First-principles data

Q: What does r2SCAN give for Hf3P8Zr4 in C2/m, No. 12?
A: The unscreened Drude plasma energy is 4.89 eV, the lowest bulk plasmon energy is 19.02 eV, the solar energy absorption of an opaque layer is 49 %, the visible transmittance T_vis at a film thickness of 10 nm is 41 %, the hyperbolic bandwidth is 0.00 eV and the average interband ε₂ between 800 and 2500 nm is 13.

Q: What does r2SCAN+U give for K2NiO6Te in R3, No. 146?
A: The average electron effective mass is 3.80 m_0.

Q: What does r2SCAN+rVV10 give for IrNiSe4 in C2/m, No. 12?
A: The plasma frequency is 3.41 eV, the root mean square (RMS) electron velocity on the Fermi surface is 5.30 ×10⁵ m/s, the ρλ is 24.7 ×10⁻¹⁶ Ω m², the lowest free-carrier plasma energy is 2.68 eV, the largest intraband plasma frequency is 3.79 eV and the ρλ product along the best axis is 20.7 ×10⁻¹⁶ Ω m².

Task: estimate the r2SCAN+rVV10 result for C10H12N4OS in P-1.
Answer: conduction-band effective mass along a 1.8 m_0 and conduction-band effective mass 14° off the ac-plane normal 20 m_0

Q: What does r2SCAN give for Ca7V3N9 in P21/m?
A: The average electron effective mass is 1.00 m_0.

Q: What does r2SCAN give for Fe2CoRh in P4/mmm?
A: The ρλ along the worst axis is 9.86 ×10⁻¹⁶ Ω m² and the transport spin polarization is 63 %.

Task: estimate the r2SCAN result for Li5O4Y in P2/m, No. 10.
Answer: DOS effective mass md* of the conduction band 1.4 m_0, Nc at 300 K 4e+19 cm⁻³, energy separation to the next conduction band 1.00 eV, hole effective mass 1.7 m_0, DOS effective mass m*_DOS (holes) 4.1 m_0 and VB effective density of states at 300 K 2.1e+20 cm⁻³

Q: What does r2SCAN give for MnNbPt2 in P4/mmm, No. 123?
A: The plasma frequency is 4.08 eV, the root mean square (RMS) electron velocity on the Fermi surface is 6.07 ×10⁵ m/s, the ρλ is 20.1 ×10⁻¹⁶ Ω m², the lowest free-carrier plasma energy is 3.81 eV, the largest intraband plasma frequency is 4.58 eV and the ρλ product along the best axis is 17.7 ×10⁻¹⁶ Ω m².

Q: What does r2SCAN+rVV10 give for Au2BaBiSb in P2_1/m, No. 11?
A: The DOS at the Fermi level (SOC included) is 0.32 per eV per atom.

Task: estimate the r2SCAN result for A15 GaMo3.
Answer: real part of the dielectric function at 633 nm 5.7 and ε2 at 633 nm 32

Q: What does r2SCAN+rVV10 give for Rb2S2 in Immm, No. 71?
A: The computed minimum direct band gap is 2.13 eV.

Task: estimate the r2SCAN result for Y3Ag4Sn2Si2 in Immm.
Answer: ρλ along the worst axis 68.0 ×10⁻¹⁶ Ω m²